Simulation summary

formula, system, method, remark, bond dissociation energy at 0 K [eV]
gas-phase dissociation ScCp2Br → ScCp2 + Br, -, r2SCAN-D4//ωB97X-D3(BJ), not checked against measurements, 4.44
gas-phase dissociation AsMe2(NEt2) → AsMe(NEt2) + CH3, -, CCSD(T)//ωB97X-D3(BJ), not checked against measurements, 2.59
gas-phase dissociation CoF(iPr-amd) → Co(iPr-amd) + F, "iPr-amd: N,N'-diisopropylacetamidinato", ωB97M-V//ωB97X-D3(BJ), not checked against measurements, 5.63
gas-phase dissociation V(NtBu)I3 → V(NtBu)I2 + I, -, B2GP-PLYP-D3(BJ)//ωB97X-D3(BJ), not checked against measurements; the double hybrid and the other functionals disagree; spin-contaminated, 3.92
gas-phase dissociation SnEt2Cl → SnEtCl + C2H5, -, CCSD(T)//ωB97X-D3(BJ), not checked against measurements, 1.25
gas-phase dissociation Hf(vinyl)(NMe2)3 → Hf(NMe2)3 + C2H3, -, ωB97M-V//ωB97X-D3(BJ), not checked against measurements, 3.97
gas-phase dissociation AsMe2(OSiMe3) → AsMe(OSiMe3) + CH3, -, ωB97M-V//ωB97X-D3(BJ), not checked against measurements, 2.72
gas-phase dissociation ScCl2(NHtBu) → ScCl2 + NHtBu, -, r2SCAN-D4//ωB97X-D3(BJ), not checked against measurements, 4.12
gas-phase dissociation CuCp(OH) → CuCp + OH, -, CCSD(T)//ωB97X-D3(BJ), not checked against measurements, 2.87
gas-phase dissociation In(NH2)(NHtBu)2 → In(NHtBu)2 + NH2, -, r2SCAN-D4//ωB97X-D3(BJ), not checked against measurements, 2.71
gas-phase dissociation ScCp2(SH) → ScCp(SH) + Cp, -, ωB97M-V//ωB97X-D3(BJ), not checked against measurements, 4.31
gas-phase dissociation AlMe2(iPr-amd) → AlMe2 + iPr-amd, "iPr-amd: N,N'-diisopropylacetamidinato", ωB97M-V//ωB97X-D3(BJ), not checked against measurements, 5.32
gas-phase dissociation TeMe(OSiMe3) → Te(OSiMe3) + CH3, -, CCSD(T)//ωB97X-D3(BJ), not checked against measurements, 2.23
gas-phase dissociation W(CO)5(NMe3) → W(CO)5 + NMe3, -, B2GP-PLYP-D3(BJ)//ωB97X-D3(BJ), not checked against measurements, 1.76